Within DFT-r2SCAN, a Si dangling bond (backed by two C and one N) with added SH near the interface of nitrided SiO2 on 4H-SiC(11-20) (interface 2, depth 0.7 Å on the 4H-SiC side) (remark: one site in one model; shallow levels aren't counted; a lower structure may be missing) is found to have a stable charge across the gap of 4H-SiC of 0.00 e.